DFT results

According to r²SCAN, ScGa6Al [P4/mmm] has an interband contribution to ε$_{2}$ at 3 eV of 14 and an interband contribution to ε$_{2}$ at 5 eV of 4.4.